Computed values

- Ir3InTe2S3 (010) surface (P2_12_12_1): r2SCAN+rVV10 surface energy 1.1 J/m²
- RhNiMg2As2 (011) surface (Pmn2_1), NM calculation: r2SCAN surface energy 0.9 J/m²